Calculated properties

## PdNiAuIn (space group Pmmm), -2% (001) biaxial strain
WC results
calculated energy band gap: 0.00 eV

## Mg3Pd6Ag2Au (space group C2/m), -0.8% biaxial strain in the (001) plane
r2SCAN results
unit-cell parameter a: 9.364 Å
lattice parameter b: 5.797 Å
c: 6.961 Å
volumetric mass density: 9.934 g/cm³
average nearest-neighbor distance: 2.751 Å
shortest Ag–X distance (X in the first shell): 2.751 Å

## Cu3BiTe4 (space group C2/m)
HSE06 results
E_form: -0.06 eV atom⁻¹

## Y₃PdAg₂ (space group P4/mmm), pressurized to 1 GPa
r2SCAN results
volumetric strain: -1.219 %

## Hf₂NbGa (space group P4/mmm)
LDA results
electronic DOS in a window of about ±0.2 eV centered on the Fermi energy: 0.958 states/eV per atom
mean Fermi speed: 3.618 10⁵ m/s

## SrPH (space group R3m)
PBEsol results
hole effective mass (harmonic mean over directions): 0.301 m₀
G_VRH: 24.98 GPa
E_Hill: 62.28 GPa
C11: 76.76 GPa
C12: 27.55 GPa

## Mg₄Cd₂TeSe₅ (space group P1)
SevenNet-0 (machine-learned potential) results
volume: 28.9 Å^3/atom

## TiCrSn₂O₈ (space group Immm)
PET-OMat-S (machine-learned potential) results
volume: 11.5 Å^3/atom

## NaIrS₂ (space group P3̄m1)
TPSS results
calculated minimum direct band gap: 1.420 eV

## CsCdBi (space group P4/nmm)
HSE06 results
calculated energy band gap: 0.00 eV

## CuInSiTe₄ (space group I4̄)
HSE06 results
E_form: -0.28 eV atom⁻¹

## Al4As2PSb (space group I-4)
r2SCAN results
hole effective mass (harmonic mean over directions): 0.283 m₀